DFT results

Q: What does r2SCAN+rVV10 give for NbPd2Te3 (P21/m)?
A: The average interband dielectric loss factor ε″ over the 800–2500 nm band is 15.

Q: What does r2SCAN meta-GGA give for Rh3Ir2Pt4 (C2/m)?
A: The average interband dielectric loss factor ε″ over the 800–2500 nm band is 78.

Task: estimate the r2SCAN meta-GGA result for Ca2HfNbAs4 (P2/m).
Answer: average interband dielectric loss factor ε″ over the 800–2500 nm band 14

Task: estimate the r2SCAN meta-GGA result for Ca3Ir2As3 (Cmcm).
Answer: average interband dielectric loss factor ε″ over the 800–2500 nm band 22

Q: What does r2SCAN meta-GGA give for Y2PtSi3 (P6/mmm)?
A: The average interband dielectric loss factor ε″ over the 800–2500 nm band is 15.

Task: estimate the r2SCAN meta-GGA result for La2Pt3AuSi4 (P-4m2).
Answer: average interband dielectric loss factor ε″ over the 800–2500 nm band 25

Task: estimate the r2SCAN meta-GGA result for CaCu2BS4 (I-42m).
Answer: average interband dielectric loss factor ε″ over the 800–2500 nm band 7.7

Task: estimate the r2SCAN meta-GGA result for BiSc5Se4 (Immm).
Answer: average interband dielectric loss factor ε″ over the 800–2500 nm band 11

Task: estimate the r2SCAN meta-GGA result for CaScZn2 (P4/mmm).
Answer: average interband dielectric loss factor ε″ over the 800–2500 nm band 16

Q: What does r2SCAN meta-GGA give for La2Rh4PtB4 (Fmmm)?
A: The average interband dielectric loss factor ε″ over the 800–2500 nm band is 26.

Q: What does r2SCAN meta-GGA give for Y2Pd3GaSn4 (P-4m2)?
A: The average interband dielectric loss factor ε″ over the 800–2500 nm band is 28.

Task: estimate the r2SCAN meta-GGA result for MoPd6Sn (P4/mmm).
Answer: average interband dielectric loss factor ε″ over the 800–2500 nm band 46

Q: What does r2SCAN meta-GGA give for Mg6RhAu5 (Cmmm)?
A: The average interband dielectric loss factor ε″ over the 800–2500 nm band is 35.

Task: estimate the r2SCAN+rVV10 result for V2CSe2 (P-3m1).
Answer: average interband dielectric loss factor ε″ over the 800–2500 nm band 21

Q: What does r2SCAN meta-GGA give for ScTi2Zn6 (P6/mmm)?
A: The average interband dielectric loss factor ε″ over the 800–2500 nm band is 30.

Task: estimate the r2SCAN meta-GGA result for Nb8PdGe2Sb4 (I-42m).
Answer: average interband dielectric loss factor ε″ over the 800–2500 nm band 31

Q: What does r2SCAN+rVV10 give for LaTe2 (P4/nmm)?
A: The average interband dielectric loss factor ε″ over the 800–2500 nm band is 1.3.

Task: estimate the r2SCAN meta-GGA result for Mg6IrBi2 (P-62m).
Answer: average interband dielectric loss factor ε″ over the 800–2500 nm band 17

Q: What does r2SCAN meta-GGA give for YHfPd6 (P4/mmm)?
A: The average interband dielectric loss factor ε″ over the 800–2500 nm band is 4.2.

Task: estimate the r2SCAN meta-GGA result for SrPdGaSi2 (I-4m2).
Answer: average interband dielectric loss factor ε″ over the 800–2500 nm band 21

Q: What does r2SCAN meta-GGA give for Mg3AgAu5 (P63/mcm)?
A: The average interband dielectric loss factor ε″ over the 800–2500 nm band is 47.

Q: What does r2SCAN meta-GGA give for Ti4C3 (R-3m)?
A: The average interband dielectric loss factor ε″ over the 800–2500 nm band is 28.

Q: What does r2SCAN meta-GGA give for Zr2Pd2P3 (C2/m)?
A: The average interband dielectric loss factor ε″ over the 800–2500 nm band is 33.

Task: estimate the r2SCAN+rVV10 result for CaIn5S8 (F-43m).
Answer: average interband dielectric loss factor ε″ over the 800–2500 nm band 1.4